With PET-OMat-S+D3(BJ) (machine-learned potential), we obtain for a neutral missing gold atom in Rb<sub>4</sub>AuICl<sub>2</sub> (#10) (32-atom simulation cell, with respect to the elemental phases) a ΔE<sub>f</sub> of 0.40 eV.

Calculations on a neutral missing zirconium atom (8-fold site) in Zr<sub>5</sub>Pb<sub>3</sub>As (#193) (36-atom simulation cell, with respect to the elemental phases) with PBEsol yield a ΔE<sub>f</sub> of 2.39 eV.